* monoclinic Ti3Cr3S (titanium chromium sulfide) (Cm, monoclinic), +2.4% biaxial strain in the (010) plane, other dimensions held: vdW-DF-cx average DOS within approximately ±0.2 eV of the Fermi level 0.737 states/eV per atom
* NiHg4 (Im-3m): r²SCAN+rVV10 average DOS within approximately ±0.2 eV of the Fermi level 0.232 states/eV per atom
* tetragonal Mn-Fe-Pt compound MnFePt6 (P4/mmm, tetragonal): DFT (PBEsol) average DOS within approximately ±0.2 eV of the Fermi level 0.803 states/eV per atom, spin polarization P close to the Fermi level 1.77 %, maximum spin magnetic moment on a single atom 3.753 Bohr magnetons
* TaWSe4 (P-6m2), +1.5% biaxial strain in the (0001) plane: PBE+D3(BJ) average DOS within approximately ±0.2 eV of the Fermi level 0.421 states/eV per atom, total energy per atom referenced to zero strain 5.840 meV atom⁻¹, avg. in-plane stress (+ = tension) 3.136 GPa
* PtMoSe2Te2 (Pm): r²SCAN+rVV10 average DOS within approximately ±0.2 eV of the Fermi level 0.598 states/eV per atom
* tetragonal NaLiAl2Se4 (sodium lithium aluminum selenide) (P4/mmm, tetragonal): MS2 average DOS within approximately ±0.2 eV of the Fermi level 0.276 states/eV per atom
* Mo3CrCN3 (Pm), at 1.5 GPa: SCAN average DOS within approximately ±0.2 eV of the Fermi level 0.522 states/eV per atom
* orthorhombic Zr-Ti-Pb compound ZrTiPb2 (Pmma, orthorhombic), +2% uniaxial strain along [100]: revPBE+SOC average DOS within approximately ±0.2 eV of the Fermi level 0.523 states/eV per atom
* orthorhombic Ta-W-Mo compound Ta2WMo3 (Amm2, orthorhombic): PBE+SOC average DOS within approximately ±0.2 eV of the Fermi level 0.511 states/eV per atom
* orthorhombic Fe-Co-Ni compound Fe6CoNi (Amm2, orthorhombic), +1% biaxial strain in the (001) plane, other dimensions held: DFT (PBEsol) average DOS within approximately ±0.2 eV of the Fermi level 0.973 states/eV per atom, spin polarization P close to the Fermi level -41.19 %, maximum spin magnetic moment on a single atom 2.536 Bohr magnetons, avg. in-plane stress (+ = tension) 4.312 GPa
* monoclinic TaNb2N3 (tantalum niobium nitride) (Cm, monoclinic): r²SCAN+rVV10 average DOS within approximately ±0.2 eV of the Fermi level 0.056 states/eV per atom
* tetragonal Y-Co-Ga compound YCoGa5 (P4/mmm, tetragonal): DFT-LDA average DOS within approximately ±0.2 eV of the Fermi level 0.301 states/eV per atom